Formula & Symmetry & Case & Theory & Lowest optical-branch frequency at the BZ center (negative for an imaginary mode) [1/cm] \\
\hline
C1 Si3 & P$\bar{6}$m2, No. 187 & ε$_{biax}$ = +1.5% in the (0001) plane & hybrid DFT (HSE06) & 86.99 \\